Calculated properties

[DFT-r2SCAN] orthorhombic Mg₂PdAg₅ (Pbam): reflectance at 450 nm = 47 %, reflectance at 550 nm = 79 %, reflectance at 633 nm = 87 %, reflectance at 650 nm = 87 %